compound	symmetry	method	computed electronic band gap [eV]
tetragonal Ga₂CuPd	P4/mmm, no. 123	HSE03	0.0